Calculations on alpha-VO(TeO3) (space group P21/c) with r2SCAN+U yield an average V Bader charge of 2.19 e, an average Te Bader charge of 2.47 e and an average O Bader charge of -1.17 e. Calculations on SrNi3Rh4O12 (space group Im-3) with r2SCAN+U yield an average Sr Bader charge of 1.62 e, an average Ni Bader charge of 1.40 e, an average Rh Bader charge of 1.58 e and an average O Bader charge of -1.01 e. Calculations on Pd2AuBi (space group Fm-3m) with DFT-r2SCAN yield an average Pd Bader charge of -0.17 e, an average Au Bader charge of -0.30 e and an average Bi Bader charge of 0.64 e. With r2SCAN+rVV10, we obtain for Tl2AgNbS4 (space group Fddd) an average Tl Bader charge of 0.65 e, an average Ag Bader charge of 0.34 e, an average Nb Bader charge of 1.85 e and an average S Bader charge of -0.87 e. With DFT-r2SCAN, we obtain for Ba8PtSi2O14 (space group C2/m) an average Ba Bader charge of 1.57 e, an average Pt Bader charge of 1.43 e, an average Si Bader charge of 3.28 e and an average O Bader charge of -1.46 e. Calculations on NbSe2S (space group P21/m) with r2SCAN+rVV10 yield an average Nb Bader charge of 1.76 e, an average Se Bader charge of -0.40 e and an average S Bader charge of -0.96 e. With DFT-r2SCAN, we obtain for LaPdSi (space group P2_1/c) an average La Bader charge of 1.53 e, an average Pd Bader charge of -1.02 e and an average Si Bader charge of -0.52 e. Calculations on RbAgTeCl6 (space group P312) with r2SCAN+rVV10 yield an average Rb Bader charge of 0.88 e, an average Ag Bader charge of 0.64 e, an average Te Bader charge of 1.85 e and an average Cl Bader charge of -0.56 e.